| Crystal | Case | Theory | Remark | Result |
|---|---|---|---|---|
| an N dangling bond (backed by two Ga and one Al) with Se in place of the N near the interface of Si3N4 on the polar faces of Al0.25Ga0.75N | 1.1 Å into the Al0.25Ga0.75N from interface 2, the N face, (000-1), of Al0.25Ga0.75N against Si3N4 | HISS | one site in one model; not checked against measurements | passivation reaction energy (negative if exothermic) exchanging atoms with trigonal Se and N2 molecules (Fermi level at mid-gap of Al0.25Ga0.75N) -1.04 eV |
| amorphous-state ZrF4 | reaction Zr* + 4 F* + 2 pyridine(g) → Zr vacancy + ZrF4(py)2(g) (py = pyridine) at a top Zr atom (originally bonded to 6 F), 1.39 nm² surface cell | rev-vdW-DF2//r2SCAN+rVV10 | not checked against measurements; one site of one small amorphous model | overall ΔE per removed atom 0.48 eV |
| wurtzite BeO | vacancy–hydrogen defect pair (V_O–H_i), charge +1, atom: O with 4 Be at 1.58 to 1.68 Å, 2.7 Å from the defect | PBEsol ΔSCF on r2SCAN geometries | such values missed their lab check; the H fills the vacancy | change in oxygen 1s binding energy from its perfect-crystal value 0.78 eV |
| splitting of surface-bound BOC(CH3)(CHC(CH3)(O)) into surface-bound acac and one B adatom on the (100) face of Rh | acac: acetylacetonate | harmonic transition-state theory on rev-vdW-DF2 | this method missed its lab check on barriers | log10(k_f/s⁻¹) at 200 °C 1.2; log10(k_f/s⁻¹) at 300 °C 3.3; log10(k_f/s⁻¹) at 400 °C 4.7; common logarithm of the rate constant of the back reaction in s⁻¹ per site, at 300 °C and unit coverages 5.0 |
| SiH2Br adsorbed on Si-terminated HfSi(210) (axes b < c < a) | - | optB88-vdW//rev-vdW-DF2 | the same calculation in rev-vdW-DF2 missed its lab check | ΔE_form with SiH4, HBr and H2 gases as the energy reference -2.21 eV |
| CHCCHCHCHC* → CHCHCHC* + CHC* on the Ni/Si-terminated NiSi(010) surface (b < a < c) | - | rev-vdW-DF2 | this method missed its lab check; the surface itself rearranges; a much lower path may exist | activation barrier relative to the adsorbed reactant 2.12 eV |
| cubic In2O3 | molybdenum–fluorine defect pair (Mo_In–F_i), charge state 0, S = 1, In site with 6 O neighbors at 2.19 Å on average, approximate C1 symmetry | DD-PBE0 on HSE06 geometries | - | sum of F atomic spin populations 0.03 electrons; sum of In atomic spin populations 0.06 electrons; sum of Mo atomic spin populations 1.65 electrons; sum of O atomic spin populations 0.27 electrons |
| Ga2O3 with an amorphous structure | reaction Ga-O + H2 → Ga-H + H-O of one molecule with one Ga-O bond, transition state for one 1.79 Å Ga–O bond chosen for a low TS energy, attacked Ga bonded to 4 O, leaving O bonded to 2 Ga with a bond angle of 103° | r2SCAN+rVV10 | a learned potential made the glass; other bonds change too; reducing the cations instead may be far more favourable | imaginary wavenumber ν̃‡ with the spectator glass atoms fixed 445 1/cm; r(Ga_attacked–O_leaving) 2.80 Å; distance from the molecule-derived attacking H to the attacked Ga site 1.88 Å; r(attacking H···transferred H) 0.85 Å; distance between the leaving-group oxygen and the transferring hydrogen 1.52 Å |
| wurtzite GaN co-doped with Sr (8.33% of cation sites) and Si (8.33% of cation sites) | 0 GPa, one Ga40Sr4Si4N48 quasirandom supercell, lowest of the unconstrained ferroelectric switching paths found, 48 formula units | LDA | not checked against measurements | polarization reversal barrier 91.5 meV per formula unit |
| surface reaction H2O(ads) + F(ads) → HF(ads) + OH(ads) on Mo(321) bearing 10.8 preadsorbed F per nm² | surface cell area 1.11 nm² | RPBE//rev-vdW-DF2 | - | activation energy relative to the separately adsorbed reactants 0.38 eV; E_a of the reverse step, with the products adsorbed apart as the reference 0.50 eV |
| amorphous SiO2 with 4.1 OH per nm² | band of the O-H stretch of hydrogen-bonded OH bonded to Si (the higher in wavenumber of 2 such; one mode per cell) at the reacting site before the step O-H* + Si(nPr)(OMe)3 → O-Si(OMe)3* + C3H8, 1.5 nm² cell | r2SCAN+rVV10 | one small patch, and a learned potential made the glass | bond length averaged over the stretching bonds 0.972 Å; Cartesian spring constant between the bonded atoms along the internuclear axis 44.4 eV/Å²; hydrogen-bonding distance r(H···O) 1.90 Å |
| indium zinc oxide (amorphous, 1 In per 1 Zn) | O atom (bonded to 3 In and 1 Zn; 2.80 Å from the defect) at interstitial H (charge -1; as a hydroxyl; nearest metals Zn at 2.5 Å, Zn at 2.6 Å, Zn at 2.7 Å, In at 2.9 Å and Zn at 3.2 Å) | r2SCAN | such values missed their lab check; a learned potential made the glass; it may ionize in a larger cell; metals trap two of the electrons, and in HSE06 such forms are almost never as stable as charge +1 | ¹⁷O NMR quadrupolar coupling parameter C_Q 2.72 MHz; EFG asymmetry parameter η 0.83 |